Calculated properties

compound  system  method  remark  log10 of the Mo(110)/SiO2 uptake rate ratio at 150 °C  log10 of the Mo(110)/SiO2 uptake rate ratio at 250 °C  log10 of the Mo(110)/SiO2 uptake rate ratio at 350 °C
bare Mo(110) vs. a-SiO2 (4.1 OH/nm²)  initial uptake of pentakis(dimethylamido)tantalum with no inhibitor, 10 Pa precursor partial pressure  transition-state theory on rev-vdW-DF2//r²SCAN+rVV10 (no better than guessing on published processes)  this method missed its lab check on sticking probabilities; first steps on ideal surfaces, not a film's selectivity; one patch of a glass that a learned potential made; the slab has a lower form; this approach missed its lab check on selectivity; uptake on Mo(110) may be too high  0.0  0.0  0.0